{"compound": "alpha-quartz SiO2", "space_group": "P3221", "system": "interstitial Si, net spin 0 μB at charge +2 and 1 μB at charge +1, in a metastable form at charge +1", "method": "HISS", "generalised configuration coordinate offset ΔQ between the +2 and +1 charge states [amu^½ Å]": 8.77, "largest atom displacement on changing charge state, +2/+1 [angstrom]": 0.85}
{"compound": "gas-phase ligand-exchange reaction ScBr3 + BH3 → ScHBr2 + BH2Br", "method": "ωB97M-V//ωB97X-D3(BJ)", "remark": "not checked against measurements", "enthalpy of reaction at 298 K [kJ/mol]": 126.6, "Gibbs free energy of reaction at 100 °C and 1 bar [kJ/mol]": 115.0, "Gibbs free energy of reaction at 200 °C and 1 bar [kJ/mol]": 111.3, "Gibbs free energy of reaction at 300 °C and 1 bar [kJ/mol]": 107.3, "Gibbs free energy of reaction at 400 °C and 1 bar [kJ/mol]": 103.2}
{"compound": "one Sr atom on free-standing monolayer h-BN with a four-atom hole (one N and its three neighbours)", "method": "rev-vdW-DF2 on r²SCAN+rVV10 geometries", "remark": "not checked against measurements; leaving the opening costs more", "ΔE‡ for passage through the sheet, relative to the landing site [eV]": 0.00, "energy barrier for passing through the monolayer from its lowest-energy site [eV]": 0.06}
{"compound": "gas-phase dissociation RuEt(CO) → RuEt + CO", "method": "CCSD(T)//ωB97X-D3(BJ)", "remark": "not checked against measurements; a species has a lower, rearranged form", "bond cleavage energy at 0 K [eV]": 2.38}
{"compound": "ZrO2 in the tetragonal P42/nmc structure with Ba replacing 3.12% of the cations, charge-balanced by vacancies on 1.56% of the O sites", "system": "lattice-matched to the polar phase's (111) plane under +2% biaxial strain, own minimum-energy orientation, cation disorder from a single Zr31BaO63 SQS", "method": "DFT-LDA", "remark": "not checked against measurements; the tetragonal cell is distorted, and is tetragonal only on average", "shortest cell edge in the pseudocubic setting [angstrom]": 5.087, "middle pseudocubic lattice parameter [angstrom]": 5.106, "longest pseudocubic lattice parameter [angstrom]": 5.164}
{"compound": "amorphous In-Ga-Zn-O (In:Ga:Zn = 3:1:2)", "system": "O atom (bonded to 1 In, 2 Ga and 1 Zn; 2.96 Å from the defect) at interstitial H (charge +1; as a hydroxyl; nearest metals Zn at 2.3 Å, Zn at 2.3 Å, Zn at 2.5 Å, In at 2.6 Å and In at 2.7 Å)", "method": "r2SCAN meta-GGA", "remark": "such values missed their lab check; a learned potential made the glass", "¹⁷O QCC (C_Q) [MHz]": 1.80, "electric field gradient asymmetry parameter": 0.52}
{"compound": "reaction RhCl(CO)2* → RhCl(CO)* + CO* on Si-terminated MnP-type RhSi(011) (axes b < a < c)", "method": "harmonic transition-state theory on RPBE//rev-vdW-DF2", "remark": "it probably has a faster way to split; DFT didn't follow the whole path", "log10(kf/s⁻¹) at 200 °C": 12.0, "log10(kf/s⁻¹) at 300 °C": 12.2, "log10(kf/s⁻¹) at 400 °C": 12.4, "log10 of the reverse reaction rate per site in s⁻¹ at unit coverages and 300 °C": 12.5, "log10 of the reaction probability per gas-surface collision at 300 °C": 0.0}
{"compound": "TiN", "space_group": "Fm-3m", "system": "Mn migration by the interstitial mechanism", "method": "RPBE on r²SCAN geometries", "remark": "not checked against measurements", "barrier to long-range 3D migration [eV]": 0.72, "E_sol of Mn at the highest saddle point (μ_Mn = E_bulk) [eV]": 7.20}
{"compound": "surface dissociation step Hf(CH3)2* + * → Hf(CH2)(CH3)* + H* on Hf/N-terminated HfN(100)", "method": "rev-vdW-DF2", "remark": "this method puts whole depositions too far uphill; the program warned about an electronic state", "reaction energy with each species adsorbed separately [eV]": 0.13}
{"compound": "SiMe3(OMe) adsorbed on bare cubic TaN(100), distorted", "system": "molecular adsorption, coverage 0.65 nm⁻²", "method": "r²SCAN+rVV10", "remark": "this method missed its lab check; the thin slab distorts; the surface is metastable, as it has a lower form; at best metastable, as a reacted form is lower in r2SCAN+rVV10", "adsorption energy E_ads (negative = exothermic) [eV]": -1.25}
{"compound": "aqueous half-reaction [Ce(H2PO4)(H2O)8]³⁺ + e⁻ ⇌ [Ce(H2PO4)(H2O)7]²⁺ + H2O", "system": "ligand, in any protonation state: phosphate", "method": "ωB97M-V/SMD//B3LYP-D4 with no outer waters and a literature proton hydration energy", "remark": "this method missed its lab check; the method's mean absolute error on like measurements is 0.49 V", "standard reduction potential on the SHE scale [V]": 2.53}
{"compound": "La-doped wurtzite Al0.67Sc0.33N with La on 16.7% of cation sites", "system": "cell and ions relaxed to zero stress, single Al24Sc16La8N48 SQS cell", "method": "r2SCAN meta-GGA", "remark": "the same calculation in r2SCAN+rVV10 missed its lab check", "electromechanical coupling coefficient k_t² [%]": 12.0}